Simulation summary

## InAl2C (R-3m)
MACE-MPA-0 (machine-learned potential) results
cell volume per atom: 16.2 Å³/atom